{"formula": "ordered GaP0.2As0.8", "sg": "#166", "xc": "r²SCAN", "ρ [g cm⁻³]": 6.109, "mean NN distance [Å]": 2.618, "lattice parameter a [Å]": 3.716, "length of lattice vector c [Å]": 46.31, "⟨d⟩ from the Ga site to its 6 NNs [Å]": 2.644}
{"formula": "Ti2RuNi2Pt5", "sg": "#123", "xc": "r²SCAN", "ρ [g cm⁻³]": 15.08, "mean NN distance [Å]": 2.675, "lattice parameter a [Å]": 2.759, "length of lattice vector c [Å]": 18.66, "average distance from the Pt site to its first coordination shell [Å]": 2.803}
{"formula": "SnS2", "sg": "P63/mmc", "expt.": "SnS2 (P-3m1): density = 4.5 g/cm³ (288 to 298 K)", "xc": "r²SCAN+D3(BJ)", "ρ [g cm⁻³]": 4.457, "mean NN distance [Å]": 2.610, "lattice parameter a [Å]": 3.572, "⟨d⟩ from the Sn site to its 6 NNs [Å]": 2.610}
{"formula": "MoNi3", "sg": "#166", "xc": "r²SCAN", "ρ [g cm⁻³]": 9.411, "mean NN distance [Å]": 2.503, "lattice parameter a [Å]": 2.584, "length of lattice vector c [Å]": 24.90, "⟨d⟩ from the Ni site to its 12 NNs [Å]": 2.557}
{"formula": "TaW2Ge", "sg": "#40", "xc": "r²SCAN", "ρ [g cm⁻³]": 16.31, "mean NN distance [Å]": 2.581, "lattice parameter a [Å]": 5.021, "b [Å]": 7.104, "length of lattice vector c [Å]": 7.094, "⟨d⟩ from the Ge site to its 12 NNs [Å]": 2.806}
{"formula": "ordered Ag4Al1.5Ga1.5", "sg": "#6", "case": "42% unlike-species pairs, Pm ordering", "xc": "r²SCAN", "ρ [g cm⁻³]": 8.141, "mean NN distance [Å]": 2.777, "lattice parameter a [Å]": 5.080, "b [Å]": 2.947, "length of lattice vector c [Å]": 15.79, "lattice angle β of the conventional cell [degrees]": 95.81}
{"formula": "ScGeNO2", "sg": "#24", "xc": "HSE06", "ρ [g cm⁻³]": 5.362, "mean NN distance [Å]": 1.953, "lattice parameter a [Å]": 5.112, "b [Å]": 5.232, "length of lattice vector c [Å]": 7.577, "⟨d⟩ from the Ge site to its 6 NNs [Å]": 1.943}
{"formula": "manganese aluminum", "sg": "#221", "case": "+2.4% (001) biaxial strain", "expt.": "unstrained MnAl (τ (L1_0), P4/mmm): density = 5.2 g/cm³", "xc": "PBEsol", "ρ [g cm⁻³]": 5.442, "mean NN distance [Å]": 2.534, "smallest first-neighbour distance of aluminum [Å]": 2.534, "longest Al–X distance (X = first-shell neighbor) [Å]": 2.534, "(001) out-of-plane strain [%]": -3.709}
{"formula": "Ti3NbAlCo", "sg": "#38", "xc": "r²SCAN", "ρ [g cm⁻³]": 5.674, "mean NN distance [Å]": 2.682, "lattice parameter a [Å]": 6.180, "b [Å]": 4.528, "length of lattice vector c [Å]": 13.49, "average distance from the Nb site to its first coordination shell [Å]": 2.838}
{"formula": "L12-ordered Au3Cu", "case": "-2% (110) biaxial strain", "xc": "r²SCAN", "ρ [g cm⁻³]": 16.99, "mean NN distance [Å]": 2.781, "smallest first-neighbour distance of copper [Å]": 2.781, "longest Cu–X distance (X = first-shell neighbor) [Å]": 2.924, "(110) out-of-plane strain [%]": 3.046}
{"formula": "Pd6CoAl2", "sg": "#69", "xc": "r²SCAN", "ρ [g cm⁻³]": 9.755, "mean NN distance [Å]": 2.552, "lattice parameter a [Å]": 4.053, "b [Å]": 10.35, "length of lattice vector c [Å]": 12.20, "⟨d⟩ from the Co site to its 12 NNs [Å]": 2.663}
{"formula": "TaMo3SSe7", "sg": "#6", "xc": "r²SCAN+D3(BJ)", "ρ [g cm⁻³]": 7.108, "mean NN distance [Å]": 2.508, "lattice parameter a [Å]": 5.766, "b [Å]": 3.325, "length of lattice vector c [Å]": 12.84, "lattice angle β of the conventional cell [degrees]": 90.03}